First-principles data

TiTaN2 (I41/amd), O trapped at a vacancy of Ti, O next to 1 Ti and 2 Ta and 3 N by r²SCAN+rVV10 on rescaled r²SCAN geometries (remark: not checked against measurements; the real crystal is probably full of vacancies, unlike this ideal one) => binding energy of interstitial O to the vacancy (positive if they attract, without zero-point energy) 0.86 eV, binding energy of interstitial O to the vacancy (positive if they attract, with zero-point energy from r2SCAN) 0.87 eV
hafnium diboride (P6/mmm), bound O–vacancy pair, with the vacancy on the Hf site,, O coordinated by 1 B by r²SCAN (remark: not checked against measurements) => binding energy of interstitial O to the vacancy (positive if they attract, without zero-point energy) 1.74 eV, binding energy of interstitial O to the vacancy (positive if they attract, with zero-point energy) 1.78 eV
intermetallic RuTi (Pm3̄m), bound O–vacancy pair, with the vacancy on the Ti site,, O adjacent to 1 Ru and 4 Ti, one Ru_Ti antisite formed by Ru vacating its own site by PBEsol on rescaled r²SCAN geometries (remark: not checked against measurements) => binding energy of interstitial O to the vacancy (positive if they attract, without zero-point energy) 1.30 eV, binding energy of interstitial O to the vacancy (positive if they attract, with zero-point energy from r2SCAN) 1.30 eV